Calculated properties

| formula | space group | system | functional | remark | result |
|---|---|---|---|---|---|
| La4GeSb | P2_1/m | - | HSE06 | doubtful: it includes the strain energy of another functional's geometry | enthalpy of formation -0.85 eV per atom |
| AgSr4 | I4/m | (001)-oriented surface, film thickness 8.1 Å | HSE12s | - | work function 2.64 eV |
| Rb2TeBr2Cl2I2 | C2/m | - | r2SCAN | - | ⟨dNN⟩ for Br 2.724 Å; ⟨dNN⟩ for Cl 2.556 Å |
| BiCuSrSe3 | P2_1/m | - | PBEsol | - | elastic Debye temperature θD 214.4 K |
| AgCu2SbSe4 | I-42m | - | HSE06 | - | electronic density of states near the Fermi level (within about 0.4 eV) 0.026 states/eV per atom |
| Zn4CdMgS6 | R3m | - | r2SCAN | - | lattice parameter a 3.890 Å; cell parameter along the c axis 57.66 Å |
| Na2TiO3 | - | (001) film, about 8 Å thick | HSEsol | - | calculated energy band gap 4.86 eV |
| HfAg2Rb2S4 | C222 | Nb incorporated on the Hf sublattice (Nb_Hf), 1 of 4 replaced | optB88-vdW | doubtful: the moment doesn't fit the electron count, so bands are partly filled on this k-mesh | cell spin magnetic moment 0.784 μ_B; largest on-site spin moment 0.530 μ_B |